Q: What does ωB97M-V//ωB97X-D3(BJ) give for the oxidative addition reaction CoH(PF3)3 + NH3 → CoH2(NH2)(PF3)3 in the gas phase?
A: The Eckart tunneling factor at the highest transition state (100 °C, quintet path) is 1.1, the Eckart tunneling factor at the highest transition state (200 °C, quintet path) is 1.1, the Eckart tunneling factor at the highest transition state (300 °C, quintet path) is 1.1 and the Eckart tunneling factor at the highest transition state (400 °C, quintet path) is 1.

Q: What does r2SCAN+rVV10 give for wurtzite-type Al0.67Sc0.33N with magnesium substituted on 8.33% and silicon on 8.33% of the cation sites (zero stress, one Al24Sc16Si4Mg4N48 special quasirandom structure (SQS))?
A: The average Bader charge per Mg atom is 1.70 e.

Task: estimate the B3LYP-D4/C-PCM result for the aqueous oxidation of the Si-Ge bond of SiH(GeH3)2-GeH3 (a cluster model of SiGe) by H2O2 with F⁻ (3 further explicit waters, etchant at 1 mol/L, its parts already together, multistep oxidation) (remark: this method missed its lab check; ωB97M-V's barriers for Ge and SiGe are far above those from measured etch rates).
Answer: free energy rise between the two structures that determine the ωB97M-V barrier (25 °C) 103.4 kJ/mol

Q: What does DD-PBE0 give for H interstitial in amorphous In-Mg-O (In:Mg = 5:1) (sample #6, 145 atoms) (remark: a learned potential made the glass; the activation energy is too high, to judge by measurements on In-Ga-Zn oxides)?
A: The long-range Em from the lowest-energy site in the +1 charge state is 1.53 eV.

Task: estimate the r2SCAN ΔSCF on r2SCAN+rVV10 geometries result for an O atom (in C7H5CoO2; bonded to C, and to Hf of the surface) of reacted CoCp(CO)2 (turned into C7H7CoNO2 (with NH2 from the slab, on Hf)) on amine-functionalized monoclinic HfO2(001) bearing 3.8 bridging NH2 and 3.8 bridging OH groups per square nanometer (coverage 0.95 × 10¹⁴ cm⁻²) (remark: its lab check passed, but had no case like this; the surface is metastable, as it has a lower form; other products may be lower).
Answer: O 1s binding energy (referenced to the vacuum level of the adsorbate-free surface, calibrated to one measured line) 537.08 eV, oxygen 1s core-electron binding energy shift (ΔCEBE) from the same level in the substrate 2.37 eV, initial-state component of the O 1s binding energy shift with respect to the substrate line 1.80 eV and final-state contribution to the O 1s core-level shift relative to the substrate peak 0.57 eV

Q: What does LAK on r2SCAN geometries give for an O atom (bonded to 3 In and 1 Zn; to 4 In and 1 Zn without the defect; 3.01 Å from the defect) at an O vacancy (charge 0; the missing O was bonded to 2 In and 2 Zn; nearest metals Zn at 1.5 Å, In at 1.9 Å, In at 2.0 Å, Zn at 2.9 Å and Zn at 3.5 Å) in non-crystalline In–Ga–Zn oxide with [In]:[Ga]:[Zn] = 5:1:3 (remark: such values missed their lab check; a learned potential made the glass; the structure isn't a minimum in HSE06)?
A: The ¹⁷O quadrupolar coupling constant C_Q is 2.79 MHz.

Q: What does DFT (r2SCAN) give for an O atom (bonded to 1 Ga and 3 Zn at 1.86 to 2.08 Å) in non-crystalline In–Ga–Zn oxide with [In]:[Ga]:[Zn] = 2:1:3 (melt-quench model no. 5, without defects) (remark: such values missed their lab check; a learned potential made the glass)?
A: The ¹⁷O quadrupolar coupling constant C_Q is -2.41 MHz and the EFG asymmetry parameter η is 0.67.

Q: What does r2SCAN+rVV10 give for the reaction Ga-O + HCl → Ga-Cl + H-O of one molecule with one Ga-O bond in glassy InGaZnO4 (in the product, for one typical 1.84 Å Ga–O bond, with the attacked Ga bonded to 4 O and the leaving O to 2 Ga and 1 Zn at 115° and 122° to the bond) (remark: a learned potential made the glass; other bonds change too; the molecule falls apart with no barrier; the attacked bond doesn't fully break)?
A: The distance between the attacked Ga and the leaving O is 1.92 Å, the distance between the attacked Ga and the Cl of the molecule is 2.60 Å, the distance between the attacking molecule's chlorine and the transferring hydrogen is 2.68 Å and the O(leaving)–H(transferred) distance is 0.99 Å.